DFT results

When orthorhombic sodium palladium oxide Na$_{2}$Pd$_{3}$O$_{4}$ (Immm) is calculated with HSE12, the theoretical widest gap near the Fermi level is 2.578 eV and the theoretical gap between filled and empty levels is 2.578 eV.
When a Cl-on-O substitution (Cl$_{O}$) in rhombohedral strontium calcium iridium oxide Sr$_{3}$CaIrO$_{6}$ (R$\bar{3}$c) (1/24 substitution) is calculated with DFT-HSE06, the theoretical widest gap near the Fermi level is 2.259 eV, the theoretical gap between filled and empty levels is 1.188 eV, the net spin moment of the cell is 3 μB and the largest spin moment on one atom is 0.582 μB.